First-principles data

## orthorhombic molybdenum digermanide, dilute limit of Sn doping
r²SCAN results
remark: it replaces Ge
solution energy referenced to the solute chemical potential at saturation: 0.47 eV
ΔV: 6.6 Å³ per solute atom

## orthorhombic SrPtIn [No. 62], dilute limit of S doping
r²SCAN results
remark: it replaces Pt
solution energy referenced to the solute chemical potential at saturation: 2.01 eV
ΔV: 7.5 Å³ per solute atom

## CaRu2Ge2 [I4/mmm], dilute Ga solute
r²SCAN results
remark: it replaces Ge
solution energy referenced to the solute chemical potential at saturation: 0.29 eV
ΔV: 0.6 Å³ per solute atom

## tetragonal Nb5GaSn2 [No. 140], dilute limit of Ru doping
r²SCAN results
remark: it replaces Nb
solution energy referenced to the solute chemical potential at saturation: 0.78 eV
ΔV: -4.9 Å³ per solute atom

## orthorhombic Zr3Se [No. 62], dilute limit of Cu doping
r²SCAN results
remark: it replaces Se
solution energy referenced to the solute chemical potential at saturation: 0.21 eV
ΔV: 1.4 Å³ per solute atom

## hexagonal Y8CoIn3 [No. 186], dilute limit of Hf doping
r²SCAN results
remark: it replaces Y
solution energy referenced to the solute chemical potential at saturation: 0.95 eV
ΔV: -9.7 Å³ per solute atom
magnetic moment of the solute atom: 0.1 Bohr magnetons

## Bi3Se4 [R-3m], dilute Cu solute
r2SCAN+rVV10 results
remark: it replaces Se
solution energy referenced to the solute chemical potential at saturation: -0.80 eV
ΔV: -21.1 Å³ per solute atom

## B1 tantalum carbide, dilute limit of Sb doping
r²SCAN results
remark: it replaces Ta
solution energy referenced to the solute chemical potential at saturation: 4.73 eV
ΔV: 4.7 Å³ per solute atom

## cubic Nb3Cr3N [No. 227], dilute limit of S doping
r²SCAN results
remark: it replaces Cr
solution energy referenced to the solute chemical potential at saturation: 1.22 eV
ΔV: -2.1 Å³ per solute atom

## WC-type molybdenum mononitride [No. 187], dilute fluorine atom occupying a nitrogen lattice site
r²SCAN results
solution energy referenced to the solute chemical potential at saturation: 2.91 eV
ΔV: 5.2 Å³ per solute atom

## hexagonal YCuAl [No. 189], dilute limit of Rh doping
r²SCAN results
remark: it replaces Cu
solution energy referenced to the solute chemical potential at saturation: 0.04 eV
ΔV: -0.2 Å³ per solute atom

## monoclinic Mn2Co2Al7 [No. 12], dilute limit of Cu doping
r²SCAN results
remark: it replaces Co
solution energy referenced to the solute chemical potential at saturation: -0.24 eV
ΔV: 1.7 Å³ per solute atom

## cubic ZrCu4Ag [No. 216], dilute limit of Ru doping
r²SCAN results
remark: it replaces Ag
solution energy referenced to the solute chemical potential at saturation: 0.12 eV
ΔV: -3.0 Å³ per solute atom

## rhombohedral ScRh3Si7 [No. 167], dilute limit of As doping
r²SCAN results
remark: it replaces Si
solution energy referenced to the solute chemical potential at saturation: 2.22 eV
ΔV: 3.4 Å³ per solute atom

## L12 NiPt3 [Pm-3m], dilute Sn solute
r²SCAN results
remark: it replaces Ni
solution energy referenced to the solute chemical potential at saturation: 0.50 eV
ΔV: 8.4 Å³ per solute atom

## Mn3Sn2 [Pnma], dilute Sc solute
r²SCAN results
remark: it replaces Mn
solution energy referenced to the solute chemical potential at saturation: 0.67 eV
ΔV: 13.1 Å³ per solute atom
magnetic moment of the solute atom: -0.2 Bohr magnetons